DFT results

With r2SCAN+rVV10, we obtain for Amm2 BaTiO3(100) on top of I-42d CdSnP2(110), fit 3 a work of separation of 0.697 J/m², a shortest distance across of 2.05 Å and an interface dipole of -0.0765 eV.
With r2SCAN+rVV10, we obtain for Cmcm TiSi2(010) on top of R-3c AlF3(01-12) a shortest distance across of 2.05 Å and an interface dipole of -1.22 eV.
With r2SCAN+rVV10, we obtain for Fm-3m NaBr(100) on top of Fm-3m CsF(100), fit 2 a work of separation of 0.208 J/m², a shortest distance across of 2.20 Å and an interface dipole of 0.705 eV.
Calculations on P63/mmc Ti3SiC2(0001) on top of F-43m AlAs(111)A with r2SCAN+rVV10 yield a shortest distance across of 2.54 Å and an interface dipole of 1.00 eV.
With r2SCAN+rVV10 with HSE06 band edges, we obtain for Imma Zn2SnO4(011) [spinel (111)] contacted by Pnma PtGe(001) (remark: this method failed a lab check: a barrier's change between two metals on one substrate) an electron barrier of 0.569 eV and a hole barrier of 2.25 eV.
Calculations on hexagonal Cu3Si (tricopper silicide) (space group P63/mmc) with DFT-r2SCAN yield a shear modulus of 62 GPa and a Young's modulus of 166 GPa.
With r2SCAN+rVV10 with HSE06 band edges, we obtain for monolayer MoS2 in contact with VS2 (remark: this method failed a lab check: a barrier's change between two contacts, against spectra) an electron barrier of 1.32 eV and a hole barrier of 0.759 eV.
With r2SCAN+rVV10 with HSE06 band edges, we obtain for the R-3m RbSmS2(10-14)/P3221 SiO2(10-10) interface (remark: 4f levels left out) a valence offset (film less substrate) of 2.25 eV.